First-principles data

crystal	symmetry	case	method	result	observed
InBNP	R3m, #160	-	PBE+D3(BJ)	density 5.135 g cm⁻³; average nearest-neighbor distance 1.812 Å; length of lattice vector a 3.362 Å; unit-cell parameter c 16.91 Å; average distance from the In site to its 3 nearest neighbors 2.145 Å	-
PdF2	I4_1/amd, #141	-	PBE	density 5.102 g cm⁻³; average nearest-neighbor distance 2.113 Å; length of lattice vector a 4.419 Å; unit-cell parameter c 9.627 Å; average distance from the F site to its 3 nearest neighbors 2.190 Å	PdF2 (phase not stated): density 5.8 g/cm³ (293 K)
TiN	-	+1.5% biaxial strain parallel to (110)	LDA	density 5.526 g cm⁻³; average nearest-neighbor distance 2.095 Å; minimum first-shell coordination distance d_min of N 2.095 Å; distance from N to its farthest first-shell neighbor 2.120 Å; ε_zz (z normal to the (110) plane) -0.901 %	unstrained TiN (Fm-3m): density 5.43 g/cm³ (theoretical density)
TiTaSe4	Cmmm, #65	-	PBEsol	density 6.743 g cm⁻³; average nearest-neighbor distance 2.498 Å; length of lattice vector a 8.734 Å; b-axis length 8.885 Å; unit-cell parameter c 3.457 Å; average distance from the Se site to its 3 nearest neighbors 2.532 Å	-
LiBPbO4	I-4	-	r²SCAN	density 5.884 g cm⁻³; average nearest-neighbor distance 1.628 Å; length of lattice vector a 4.813 Å; unit-cell parameter c 7.040 Å; average distance from the Pb site to its 4 nearest neighbors 2.088 Å	-
Zn4S2SeTe	P1	P1 order with 50% unlike pairs	PBE	density 4.760 g cm⁻³; average nearest-neighbor distance 2.413 Å; length of lattice vector a 6.985 Å; b-axis length 8.067 Å; unit-cell parameter c 8.069 Å	-
MgPbO2	P4mm	-	PBE+D3(BJ)	density 6.522 g cm⁻³; average nearest-neighbor distance 2.105 Å; length of lattice vector a 3.998 Å; unit-cell parameter c 4.198 Å; average distance from the Pb site to its 4 nearest neighbors 2.351 Å	-
AgAl2NbCo8	P3m1	-	PBEsol	density 8.403 g cm⁻³; average nearest-neighbor distance 2.423 Å; length of lattice vector a 4.661 Å; unit-cell parameter c 7.627 Å; average distance from the Ag site to its 16 nearest neighbors 2.765 Å	-
BiSi3	Im-3m, #229	+1% biaxial strain parallel to (001)	r²SCAN	density 5.736 g cm⁻³; average nearest-neighbor distance 2.746 Å; minimum first-shell coordination distance d_min of Bi 2.746 Å; distance from Bi to its farthest first-shell neighbor 2.780 Å; ε_zz (z normal to the (001) plane) -0.223 %	-
antiperovskite Cr3GaN	-	+1% biaxial strain parallel to (001)	PBEsol	density 7.278 g cm⁻³; average nearest-neighbor distance 2.050 Å; minimum first-shell coordination distance d_min of N 1.879 Å; distance from N to its farthest first-shell neighbor 1.908 Å; ε_zz (z normal to the (001) plane) -0.526 %	-
ZrMoN2	P-3m1, #164	-	PBEsol	density 8.255 g cm⁻³; average nearest-neighbor distance 2.205 Å; length of lattice vector a 2.934 Å; unit-cell parameter c 5.805 Å; average distance from the Zr site to its 6 nearest neighbors 2.285 Å	-
GaAlBSb3	P3m1, #156	-	PBE	density 5.017 g cm⁻³; average nearest-neighbor distance 2.498 Å; length of lattice vector a 4.159 Å; unit-cell parameter c 20.89 Å; mean distance between the Sb site and its first-shell neighbors 2.558 Å	-
In2ScAlO4	P-3m1, #164	-	PBE	density 5.638 g cm⁻³; average nearest-neighbor distance 2.103 Å; length of lattice vector a 3.062 Å; unit-cell parameter c 13.26 Å; average distance from the In site to its 2 nearest neighbors 2.290 Å	-
ordered Ti2Ge0.5Si0.5	P-6m2, #187	-	PBE	density 5.228 g cm⁻³; average nearest-neighbor distance 2.603 Å; length of lattice vector a 4.475 Å; unit-cell parameter c 5.352 Å; mean distance between the Ti site and its first-shell neighbors 2.833 Å	-
NbZrTi2O8	Imm2	-	PBE	density 4.858 g cm⁻³; average nearest-neighbor distance 1.992 Å; length of lattice vector a 6.685 Å; b-axis length 6.782 Å; unit-cell parameter c 6.149 Å	-
CrCo2Al	Fm-3m, #225	-	PBEsol	density 7.303 g cm⁻³; average nearest-neighbor distance 2.440 Å; length of lattice vector a 5.636 Å; average distance from the Co site to its 8 nearest neighbors 2.440 Å	a = 5.74 Å (L21)
TaNb3Sb4	Pmm2	-	PBE	density 9.174 g cm⁻³; average nearest-neighbor distance 2.804 Å; length of lattice vector a 3.729 Å; b-axis length 3.752 Å; unit-cell parameter c 12.25 Å; average distance from the Sb site to its 6 nearest neighbors 2.813 Å	-
MnPdNi2	I4/mmm	-	PBE	density 9.083 g cm⁻³; average nearest-neighbor distance 2.616 Å; length of lattice vector a 3.725 Å; unit-cell parameter c 7.346 Å; average distance from the Mn site to its 12 nearest neighbors 2.622 Å	-
LaAl2BO6	R32	-	PBE	density 4.820 g cm⁻³; average nearest-neighbor distance 1.715 Å; length of lattice vector a 5.034 Å; unit-cell parameter c 14.12 Å; average distance from the Al site to its 6 nearest neighbors 2.017 Å	-
ordered GeSe0.5Te0.5	R-3m, #166	-	PBE	density 5.908 g cm⁻³; average nearest-neighbor distance 2.884 Å; length of lattice vector a 4.124 Å; unit-cell parameter c 20.15 Å; average distance from the Ge site to its 6 nearest neighbors 2.915 Å	-
WOS	Cmmm, #65	-	PBEsol	density 9.096 g cm⁻³; average nearest-neighbor distance 2.118 Å; length of lattice vector a 6.914 Å; b-axis length 8.405 Å; unit-cell parameter c 2.914 Å; mean distance between the W site and its first-shell neighbors 2.042 Å	-
ordered Ta0.5Nb0.5C	R-3m, #166	-	PBEsol	density 11.26 g cm⁻³; average nearest-neighbor distance 2.219 Å; length of lattice vector a 3.142 Å; unit-cell parameter c 15.41 Å; average distance from the Ta site to its 6 nearest neighbors 2.215 Å	-
V4CN3	Pm-3m, #221	under uniaxial strain of -3.6% in the [001] direction	r²SCAN	density 6.277 g cm⁻³; average nearest-neighbor distance 1.984 Å; minimum first-shell coordination distance d_min of V 1.984 Å; distance from V to its farthest first-shell neighbor 2.073 Å; ⟨ε_⊥⟩ 0.751 %	-
TiSiO4	C2, #5	-	PBE	density 1.838 g cm⁻³; average nearest-neighbor distance 1.680 Å; length of lattice vector a 5.644 Å; b-axis length 9.776 Å; unit-cell parameter c 9.167 Å; angle between the a and c axes of the conventional cell 90.00 degrees	-
HfZrSe3Te3	Pm, #6	-	PBE+D3(BJ)	density 7.161 g cm⁻³; average nearest-neighbor distance 2.726 Å; length of lattice vector a 5.740 Å; b-axis length 3.754 Å; unit-cell parameter c 9.664 Å; angle between the a and c axes of the conventional cell 97.95 degrees	-
HfNi4Sn	F-43m	-2% biaxial strain in the (001) plane	r²SCAN	density 11.25 g cm⁻³; average nearest-neighbor distance 2.508 Å; minimum first-shell coordination distance d_min of Hf 2.791 Å; distance from Hf to its farthest first-shell neighbor 2.944 Å; ε_zz (z normal to the (001) plane) 2.333 %	-
W2V5N7	P-6m2, #187	-	r²SCAN	density 9.410 g cm⁻³; average nearest-neighbor distance 2.089 Å; length of lattice vector a 2.789 Å; unit-cell parameter c 18.87 Å; average distance from the V site to its 6 nearest neighbors 2.086 Å	-
hcp Cu	-	-	PBEsol	density 9.203 g cm⁻³; average nearest-neighbor distance 2.531 Å; length of lattice vector a 2.531 Å; unit-cell parameter c 4.132 Å; average distance from the Cu site to its 12 nearest neighbors 2.531 Å	Cu (cubic, Fm-3m): density 8.92 g/cm³ (293 K)
kawazulite (Bi2SeTe2)	-	-	rev-vdW-DF2	density 7.627 g cm⁻³; average nearest-neighbor distance 3.076 Å; length of lattice vector a 4.329 Å; unit-cell parameter c 30.27 Å; average distance from the Bi site to its 6 nearest neighbors 3.088 Å	density 7.5 g/cm³ (kawazulite), a = 4.298 Å (tetradymite type)
AgFeMn2O6	R3, #146	-	PBEsol	density 6.048 g cm⁻³; average nearest-neighbor distance 1.900 Å; length of lattice vector a 4.970 Å; unit-cell parameter c 14.23 Å; average distance from the Ag site to its 3 nearest neighbors 2.177 Å	-
Pb2HfTiO6	P4mm, #99	-	r²SCAN	density 9.094 g cm⁻³; average nearest-neighbor distance 2.049 Å; length of lattice vector a 5.653 Å	-
Sn	Imma	-	PBE	density 6.949 g cm⁻³; average nearest-neighbor distance 3.075 Å; length of lattice vector a 5.721 Å; b-axis length 6.133 Å; unit-cell parameter c 3.234 Å; average distance from the Sn site to its 6 nearest neighbors 3.163 Å	Sn (β (white), I41/amd): density 7290 kg/m³ (293 K)